Task: estimate the DFT-r2SCAN result for UIr3 (#221).
Answer: mean Bader basin volume (U) 15.5 Å³ and mean Bader basin volume (Ir) 16.6 Å³

Task: estimate the DFT-r2SCAN result for Sc5CoZn4 (P4/mmm).
Answer: mean Bader basin volume (Sc) 12.0 Å³, mean Bader basin volume (Co) 22.6 Å³ and mean Bader basin volume (Zn) 24.2 Å³

Q: What does r²SCAN+U give for α-sodium cobalt oxide?
A: The mean Bader basin volume (Na) is 7.2 Å³, the mean Bader basin volume (Co) is 7.4 Å³ and the mean Bader basin volume (O) is 11.3 Å³.

Q: What does DFT-r2SCAN give for HoHP4O12 (#14)?
A: The mean Bader basin volume (Ho) is 13.1 Å³, the mean Bader basin volume (H) is 1.4 Å³, the mean Bader basin volume (P) is 2.9 Å³ and the mean Bader basin volume (O) is 16.7 Å³.